Within r²SCAN molecular dynamics, a knocked-on indium atom in cubic indium phosphide (InP) in F-43m (14.3 eV PKA bonded to 4 P, 144-atom supercell, 0 K, recoil along [0.34 0.92 -1], 49° from the direction to a bonded neighbor, impact parameter 1.0 Å relative to the In atom 4.0 Å ahead, single trajectory) is found to have a number of In lattice sites left unoccupied of 1, a number of P lattice sites left unoccupied of 0.00, a residual misplaced atom count (interstitial, shifted or anti-site) of 1, a N_repl (same-species replacements) of 0.00 and a final distance of the primary recoil atom from its original lattice site of 5.0 angstrom.